DFT results

* SrCa2PdAl3Ge2 [Amm2]: r2SCAN cell volume per atom 21.3 Å3/atom
* Mo5Ag [C2/m, #12]: EAM (force field) cell volume per atom 16.1 Å3/atom
* V7Sn [I4/mmm, #139]: r2SCAN cell volume per atom 14.2 Å3/atom
* Al4Co4Ni4Cu3Ag [Immm]: PBEsol cell volume per atom 11.5 Å3/atom
* Nb4Mo3Ru2 [P-3m1]: r2SCAN cell volume per atom 16.2 Å3/atom
* La2AgSi2 [C2/m, #12]: PET-OMAD-S (machine-learned potential) cell volume per atom 23.1 Å3/atom
* HfZrN2 [Pmmn, #59]: r2SCAN cell volume per atom 11.8 Å3/atom
* SnC7 [P-43m, #215]: MACE-MPA-0 (machine-learned potential) cell volume per atom 7.7 Å3/atom